* SrCa<sub>2</sub>Pd<sub>6</sub>PtB<sub>2</sub> [R-3m]: r2SCAN meta-GGA bulk modulus 116 GPa
* Co<sub>3</sub>GeN [Cmcm]: r2SCAN meta-GGA (remark: metallic, and in good metals electrons carry most of the heat) Pugh's ratio B/G 2.42, longitudinal acoustic velocity 5.98 km/s, sound velocity v<sub>T</sub> (shear mode) 3.08 km/s, Debye sound velocity v<sub>D</sub> 3.45 km/s, T<sub>Debye</sub> 473 K, glass limit of κ<sub>lat</sub> 1.4 W/mK
* SrCu<sub>2</sub>Zn [R3m]: r2SCAN meta-GGA E<sub>f</sub> -0.14 eV/atom
* Sn<sub>3</sub>Se<sub>2</sub>S<sub>2</sub> [C2/m]: r2SCAN+rVV10 E<sub>f</sub> -0.43 eV/atom
* Ca2Pd6Si [R-3m]: r2SCAN meta-GGA (remark: metallic, and in good metals electrons carry most of the heat) Pugh's ratio B/G 4.69, longitudinal acoustic velocity 4.39 km/s, sound velocity v<sub>T</sub> (shear mode) 1.79 km/s, Debye sound velocity v<sub>D</sub> 2.02 km/s, T<sub>Debye</sub> 232 K, glass limit of κ<sub>lat</sub> 0.66 W/mK
* Nb<sub>3</sub>W<sub>2</sub>Mo<sub>3</sub> [Immm]: r2SCAN meta-GGA (ρλ)_max (worst transport axis) 9.24 ×10⁻¹⁶ Ω m²
* Pd<sub>8</sub>SnBi<sub>2</sub> [C2/m]: r2SCAN meta-GGA (remark: metallic, and in good metals electrons carry most of the heat) Pugh's ratio B/G 4.80, longitudinal acoustic velocity 3.72 km/s, sound velocity v<sub>T</sub> (shear mode) 1.50 km/s, Debye sound velocity v<sub>D</sub> 1.70 km/s, T<sub>Debye</sub> 195 K, glass limit of κ<sub>lat</sub> 0.56 W/mK
* AuZnIn4 [P4/mmm]: r2SCAN meta-GGA wavelength of the dip in R(λ) 430 nm, reflectance at the dip 76 %
* HfVB<sub>4</sub> [Immm]: r2SCAN meta-GGA volume per atom 9.0 Å^3/atom
* CeEuV<sub>2</sub>O<sub>8</sub> [I-4m2]: r2SCAN meta-GGA (ρλ)_max (worst transport axis) 391 ×10⁻¹⁶ Ω m², spin polarization of the current 100 %
* Na<sub>2</sub>W<sub>4</sub>O<sub>13</sub> [P-1]: r2SCAN meta-GGA E<sub>f</sub> -2.33 eV/atom; vs measured: formation enthalpy = -4146 kJ/mol
* γ-LiFeO2 [I41/amd]: r2SCAN+U average Li Bader charge 0.90 e, average Fe Bader charge 1.89 e, average O Bader charge -1.39 e
* CuCd2NpO6 [C2/m]: r2SCAN meta-GGA conduction-band effective mass 2.70 mₑ
* ScRuAl [Pnma]: r2SCAN meta-GGA average atomic basin volume of scandium from Bader analysis 11.0 Å³, average atomic basin volume of ruthenium from Bader analysis 30.7 Å³, average atomic basin volume of aluminum from Bader analysis 8.8 Å³
* Na4Sc3AsS8 [R-3m]: r2SCAN meta-GGA in-plane (ab) electron effective mass 0.96 mₑ, electron effective mass along [001] 1.4 mₑ
* BaNdReN<sub>4</sub> [P2<sub>1</sub>/m]: r2SCAN meta-GGA energy separation between the two highest valence bands 0.19 eV
* TaNb<sub>6</sub>Zn [Pm-3]: r2SCAN meta-GGA N(E<sub>F</sub>) with SOC 1.12 per eV per atom, SOC-corrected cohesive energy 5.90 eV/atom
* Sc<sub>3</sub>Al<sub>3</sub>C [Fd-3m]: r2SCAN meta-GGA lightness in the CIE L*a*b* color space 78, color coordinate a* -3, yellowness (b*) -2, CIELAB chroma C* 3
* C<sub>8</sub>H<sub>7</sub>N<sub>3</sub>O<sub>3</sub> [Cc]: r2SCAN+rVV10 average atomic basin volume of carbon from Bader analysis 9.9 Å³, average atomic basin volume of hydrogen from Bader analysis 5.3 Å³, average atomic basin volume of oxygen from Bader analysis 17.1 Å³, average atomic basin volume of nitrogen from Bader analysis 10.9 Å³
* ScCo<sub>2</sub>Ga<sub>3</sub> [P6/mmm]: r2SCAN meta-GGA (ρλ)_max (worst transport axis) 23.4 ×10⁻¹⁶ Ω m², spin polarization of the current 4 %
* Ti<sub>3</sub>Pd<sub>4</sub>As<sub>4</sub> [I-42m]: r2SCAN meta-GGA average atomic basin volume of titanium from Bader analysis 10.6 Å³, average atomic basin volume of palladium from Bader analysis 20.2 Å³, average atomic basin volume of arsenic from Bader analysis 22.8 Å³
* Ca<sub>2</sub>Zn<sub>5</sub>Ge<sub>3</sub> [Ibam]: r2SCAN meta-GGA nearest-neighbour bond length d(Zn–Ge) 2.44 Å, Zn–Zn nearest-neighbor distance 2.54 Å, nearest-neighbour bond length d(Ca–Ge) 3.16 Å
* Sr<sub>4</sub>PdTi<sub>3</sub>O<sub>12</sub> [P-1]: r2SCAN meta-GGA E<sub>f</sub> -3.00 eV/atom
* ZnIn2SeS3 [P1]: r2SCAN+rVV10 barycentre of the filled part of the Se 4p band referenced to the valence band edge E<sub>v</sub> -2.02 eV, S 3p electron count per atom (filled states) 4.8, barycentre of the filled part of the S 3p band referenced to the valence band edge E<sub>v</sub> -2.34 eV